Computed values

HSE predicts that TeO$_{3}$ [R$\bar{3}$c, No. 167] (biaxially strained by -4.5% in the (11$\bar{2}$0) plane) has a theoretical minimum vertical band gap of 3.524 eV.
N12 predicts that Ag2Ga2SSe3 [C2] (+1.6% biaxial strain in the (001) plane) has a volume per atom of 24 A^3/atom.
rMS-RPBEl predicts that HfSi$_{5}$C$_{6}$ [R3, No. 146] has a volume per atom of 11 A^3/atom.
HSE gives YCo$_{2}$P$_{2}$ [I4/mmm, No. 139] a formation energy of -1.0 eV/atom.